Computed values

| formula | space group | system | theory | remark | result |
|---|---|---|---|---|---|
| Sc<sub>2</sub>C<sub>3</sub>N<sub>6</sub> | R-3c | at 2.5 gigapascals | HSE06 | - | mean atomic volume 13.2 Å³/atom |
| BiCu<sub>3</sub>Te<sub>4</sub> | C2/m | - | r2SCAN | - | density 7.550 g/cm3; average distance from each atom to its closest neighbor 2.699 Å; unit-cell edge length a 11.16 Å; unit cell dimension b 8.251 Å; unit-cell edge length c 4.354 Å; ∠(a, c) of the conventional cell 93.61 ° |
| Mg5Ir6Al | Immm | - | MACE-MPA-0 (machine-learned potential) | - | B<sub>0</sub> 160 GPa |
| SnHf<sub>3</sub>C<sub>2</sub> MAX phase | - | - | BEEF-vdW | - | formation energy per atom -0.88 eV/atom |
| MgAgPt3Si | R3m | - | LDA | - | density of electronic states g(E) within roughly 0.2 eV on either side of the Fermi level 0.291 states/eV per atom |
| TiRhCoCd | F-43m | - | WC | doubtful: it includes the strain energy of another functional's geometry | formation energy per atom -0.31 eV/atom |
| InFeHf<sub>2</sub> | P4/mmm | - | HSE12 | without LO-TO splitting | highest Γ-point phonon frequency 224 1/cm |
| MoLiRbO<sub>4</sub> | P31c | +1% equibiaxial strain in (0001) | HSE06 | - | out-of-plane strain ε<sub>⊥</sub> for the (0001) orientation -0.500 % |
| Ca2CrN3 | P-1 | - | HISS | - | calculated E<sub>g</sub>^dir 2.716 eV |
| SnPb<sub>4</sub>Se<sub>5</sub> | R-3m | - | GFN1-xTB (tight binding) | - | mean atomic volume 25.2 Å³/atom |
| SnAlFe<sub>6</sub>C<sub>2</sub> | P4/mmm | ordering with P4/mmm symmetry, 67% of pairs unlike | PBEsol | - | mean atomic volume 10.4 Å³/atom |
| C6Cl2N4S2 | P21/c | at 4 GPa | HSE06+D3 | - | calculated E<sub>g</sub>^dir 1.827 eV; directionally averaged hole effective mass (harmonic mean) 2.410 m₀ |